compound  functional  remark  result
Ag(100)/KLaS2(10-14)  r2SCAN+rVV10 with HSE06 band edges  this method failed a lab check: a barrier's change between two metals on one substrate  electron barrier 0.973 eV; hole barrier 2.47 eV
Pt(111)/LiCl(001)  r2SCAN+rVV10 with HSE06 band edges  -  electron barrier 4.76 eV
Pt(110)/α-In2Se3 monolayer (octahedral In down)  r2SCAN+rVV10 with HSE06 band edges  this method failed a lab check: a barrier's change between two contacts, against spectra  electron barrier -0.301 eV; hole barrier 1.84 eV
Fm-3m NbN(100) on I4/mmm Sr4As2O(001)  r2SCAN+rVV10 with HSE06 band edges  this method failed a lab check: a barrier's change between two metals on one substrate  electron barrier 0.396 eV; hole barrier 1.35 eV